First-principles data

| Compound | Symmetry | Case | Method | Remark | Result |
|---|---|---|---|---|---|
| bare TiN(100) facet | - | reaction ZrCp(NMe2)3 → Zr(C5H5)(NMe2)2* + NMe2* (dissociative adsorption), surface cell area 1.16 nm² | r2SCAN+rVV10 | a structure isn't fully relaxed; crowded by its periodic images; its electronic state is in doubt | d(Zr–N) at the TS (bond cleaved) 3.66 Å; minimum possible magnitude of the imaginary frequency at the saddle point 173 cm⁻¹ |
| N vacancy in the interfacial region of pseudomorphic Al$_{0.5}$Ga$_{0.5}$N on GaN(0001) | - | GaN side of interface 1, the Ga-face (0001) of GaN facing Al$_{0.5}$Ga$_{0.5}$N, 4.2 Å in, 4 Ga neighbours | HSE | one site in one model; this method missed its lab check | mass-weighted distortion ΔQ (+3/+1) 7.6 amu^½ Å |
| isolated Re adatom on Pt(111) | - | - | r2SCAN+rVV10 | this method missed its lab check on barriers | adatom migration barrier for hopping in the most favorable direction 0.411 eV |
| MoCp2Cl2 adsorbed on Mo(110) precovered with 11.4 O per nm² | - | 1.75 nm² surface supercell | optB88-vdW//rev-vdW-DF2 | the same calculation in rev-vdW-DF2 missed its lab check on clean surfaces; an adsorbed state may be short-lived; it may split as it lands; the layer has a lower arrangement that the search missed; it binds differently on the clean surface | ΔE$_{ads}$ relative to the clean surface (positive = weaker adsorption) 0.24 eV |
| adsorbed CHCCHCO on Al/Ru-terminated RuAl(110) | - | - | rev-vdW-DF2 | this method missed its lab check | surface binding energy of the adsorbate, E$_b$ (negative if bound) -4.32 eV; formation energy referenced to gas-phase CH$_4$, H$_2$O and H$_2$ 4.26 eV |
| tetragonal IrO$_2$ | P4$_2$/mnm | dissolved Sb, Δμ$_i$ ≤ 0 and vacancy E$_f$ ≥ 0 as the only bounds on the rich limits, no limits from other compounds | r²SCAN | this method missed its lab check; this route is in doubt | Q (V_Ir mechanism, equilibrium, Ir-rich, from the most stable site) 8.61 eV; Q (V_Ir mechanism, equilibrium, O-rich, from the most stable site) 5.75 eV |
| Ge(001)-(2×1):H surface, apart from the reacting sites | - | reaction C(CH3)3* → H* + CH2C(CH3)2(g) (β-hydride elimination; the group's β H atom goes to the Ge atom that bore the alkyl) at the two atoms of one dimer (Ge-C(CH3)3 and Ge-H), surface cell area 2.56 nm² | ωB97M-V//r2SCAN+rVV10 | not checked against measurements | net reaction energy to the desorbed, separated products 1.42 eV |
| bare (10$\bar{1}$0) face of AlN | - | Si atom (in Cl3Si; bonded to 3 Cl, and to Al of the surface) of the adsorbed product of the step Si2Cl6 → SiCl3* + SiCl3* (SiCl3 = trichlorosilyl), adsorption density 1.08 nm⁻² | r2SCAN on r2SCAN+rVV10 geometries | the product may have lower forms | Si Bader charge (ground state) 1.49 e; Bader charge of Si with the core hole (hole charge included) 1.21 e; increase in the adsorbate's Bader electron population with the core hole (an overestimate of the charge transfer) 0.25 |
| the gas-phase dissociative electron attachment e⁻ + CoCp(thf) → Co(thf) + Cp⁻ | - | thf: tetrahydrofuran | PBE0-D3(BJ)//ωB97X-D3(BJ) | not checked against measurements | thermochemical threshold E$_{th}$(0 K) 1.55 eV |
| monoclinic HfO$_2$ | - | Va$_{O}$-Sr$_{Hf}$ associate, charge +1, spin 1/2, on the O site with 3 Hf at a mean 2.08 Å, about C1 symmetry, nucleus: O with 3 Hf at 2.05 to 2.19 Å, 2.38 Å from the atom with the most spin | HSE | this charge is never the stable one | p-projected spin magnetization within the atom's PAW sphere 0.201 electrons |
| the reaction Mo(CO)5* → Mo(CO)4* + CO* on Mo/Si-terminated tetragonal MoSi2(110) | - | - | harmonic transition-state theory on RPBE//rev-vdW-DF2 | a ligand is bound by another atom than usual; the barrier may be far too high, as the path may not begin at the reactant's lowest pose; no saddle, as the path falls straight to the products | 300 °C reverse rate constant per site at unit coverages, log10(k/s⁻¹) 4.1 |
| hydroxylated hexagonal La$_2$O$_3$(0001) with a surface OH concentration of 10.0 × 10¹⁴ cm⁻² | - | surface O atom (bonded to H and 2 La, and to Zr of the adsorbate; 0.2 Å above the adsorbate-free surface's top heavy atom) beside the adsorbed product of the step O-Zr(NEtMe)3* + H2O → O-Zr(NEtMe)2(OH)* + HNEtMe (earlier: Zr(NEtMe)4 binds at O-H and loses NEtMe as HNEtMe), adsorption density 0.83 nm⁻² | r2SCAN ΔSCF on r2SCAN+rVV10 geometries | its lab check passed, but had no case like this; one of several forms of this termination; the surface is metastable, as it has a lower form; the substrate's O line converged slowly; the product may have lower forms | initial-state component of the O 1s binding energy shift with respect to the substrate line 1.62 eV |
| amorphous SiO$_2$ with 4.1 × 10¹⁴ OH groups/cm² | - | reaction (O)2Zr(C5H5)(NMe2)* + H2O → (O)2Zr(C5H5)(OH)* + HNMe2 (co-reactant's ligand exchange; following O-H* + ZrCp(NMe2)3 → O-Zr(C5H5)(NMe2)2* + HNMe2 and then O-H* + O-Zr(C5H5)(NMe2)2* → (O)2Zr(C5H5)(NMe2)* + HNMe2; the grafted Zr is bonded to two O of the surface), 1.45 nm² surface cell | HSE06-D3(BJ)//r2SCAN+rVV10 with a ωB97M-V cluster correction | not checked against measurements; one patch of a glass that a learned potential made; the reference surface relaxed to a lower form | E$_{ads}$ before reaction (negative = bound) -0.64 eV; reaction energy after byproduct desorption, relative to the separated reactants -0.37 eV; reaction energy ΔE$_r$ before product desorption, referenced to the separated reactants -1.11 eV; gaseous product desorption energy 0.74 eV |
| H$_2$O(a) → OH(a) + H(a) on the Ru(0001) surface with a preadsorbed chlorine density of 6.9 atoms/nm² | - | 1.02 nm² surface supercell | RPBE//rev-vdW-DF2 | - | E$_a$ from the adsorbed reactant 1.45 eV; reverse activation energy relative to the separately adsorbed products 0.65 eV; TS energy vs. gas-phase reactant 1.28 eV; transition-state destabilisation relative to the clean surface, both energies referenced to the gas (positive = less stable) 0.57 eV |
| precursor complex in the gas-phase ligand metathesis of Hf(CH$_3$O)$_4$ with Zn(C$_2$H$_5$)$_2$ giving Hf(C$_2$H$_5$)(CH$_3$O)$_3$ and Zn(C$_2$H$_5$)(CH$_3$O) | - | spin singlet | PW6B95-D3(BJ)//ωB97X-D3(BJ) | not checked against measurements | ΔH(298 K) relative to separated reactants -43.5 kJ mol⁻¹ |
| wurtzite ZnO with Sn on 2.08% of the cation sites and compensating vacancies on 2.08% of the cation sites | - | stress-free, one quasi-random Zn46SnO48 cell | GGA-PBEsol | not checked against measurements; the gap is narrow, which makes responses unsure | kt² 9.1 % |
| hexagonal GaN | - | S$_{N}$-Cd$_{Ga}$ associate, lowest-energy configuration for each charge state | HSE | not checked against measurements | Fermi level above E$_V$ at which the stable charge state changes between +1 and 0, for a hydrostatic volume change of -1.5% 0.104 eV; Fermi level above E$_V$ at which the stable charge state changes between +1 and 0, for a hydrostatic volume change of +1.5% 0.118 eV; defect level E(+1/0) − E$_v$, (001) biaxial strain of -2% 0.119 eV; ε(+1/0) − E$_{VBM}$ for the lowest-energy orientation under [100] uniaxial stress at -1% strain 0.091 eV; ε(+1/0) − E$_{VBM}$ for the lowest-energy orientation under [100] uniaxial stress at +1% strain 0.074 eV |
| In$_2$O$_3$ with an amorphous structure | - | In atom (bonded to 5 O at 2.06 to 2.21 Å), pristine, quenched model 7 | HSE06 on r2SCAN geometries | such values missed their lab check, which had only other elements; a learned potential made the glass | indium-115 quadrupolar coupling C_Q -200 MHz |
| wurtzite CdS | P63mc | interstitial Pt | DD-RSH-CAM | - | distance between Pt and its nearest neighbor S in the +2 charge state 2.40 Å; distance between Pt and its nearest neighbor S in the +1 charge state 2.23 Å; distance between Pt and its nearest neighbor S in the 0 charge state 2.29 Å |
| reaction Ti(N(CH3)2)3(Cp)* → Ti(cyclo[CCHCHCHCH])(N(CH3)2)3* + H* on Si-terminated C54-TiSi2(111) precovered with 17.6 Ti per nm² | - | 1.82 nm² surface supercell | rev-vdW-DF2 | this method missed its lab check on clean surfaces' barriers; the program warned about an electronic state; the clean surface was searched harder than the layer; it binds differently on the clean surface | transition-state destabilisation relative to the clean surface, both energies referenced to the gas (positive = less stable) -3.23 eV |
| CuAu-I Ga$_{0.5}$Al$_{0.5}$As | - | point defect Co$_{Ga}$, atomically ordered alloy | DD-RSH-CAM | may be too deep; less sure for a partly filled d or f shell; this method missed its lab check | (0/-1) CTL above the VBM 0.23 eV; (0/-1) CTL below the CBM 1.78 eV |
| Ti in place of an interfacial Sc atom in the Al$_3$Sc(111)/Ru(0001) coincidence cell | - | solute coverage 1 atom per 0.87 nm², 3:13 coincidence cell, 16.1° rotation, Ru strained 2.7% and 2.7% | GGA-PBEsol | the same calculation in r2SCAN missed its lab check; an idealized interface, with no sites tried inside the Ru; the conductor would break within itself first | Rice-Wang ΔW$_{sep}$ per solute, solute retained on the cleaved Al$_3$Sc surface (< 0 embrittling) 0.10 eV |
| MoS$_2$ | - | recoiling Mo atom, 2H polytype, 6-fold S-coordinated, 150-atom supercell at 0 K, r2SCAN+rVV10 lattice constants, recoil ~3° off a bond axis, pointing away from that neighbour, 42° from the nearest bond direction, 47° from the c axis, impact parameter 1.3 Å to the S atom 3.8 Å ahead, single trajectory at a 27.1 eV recoil | r²SCAN | not checked against measurements | excess potential energy ΔE$_{pot}$ over the pristine lattice at the trajectory's highest-energy snapshot 20.42 eV |
| amorphous Ga-Zn-O with Ga:Zn = 1:2 | - | Zn atom (bonded to 4 O; 3.97 Å from the defect) at an O vacancy holding one H (charge -1; as H on metal; the missing O was bonded to 1 Ga and 2 Zn; nearest metals Zn at 1.4 Å, Ga at 1.6 Å, Zn at 2.3 Å, Zn at 3.2 Å and Zn at 3.3 Å) | r²SCAN | not checked against measurements; a learned potential made the glass; metals trap two of the electrons, and in HSE06 such forms are almost never as stable as charge +1; without the cell's charged background, about 0.2 eV higher per unit of positive charge; with the core hole its sign may differ | Zn 1s BE shift (initial state only) vs. mean Zn BE of the defect-free film -0.35 eV; initial-state contribution to the Zn 1s binding energy shift, referenced to the same atom with no defect present 0.16 eV |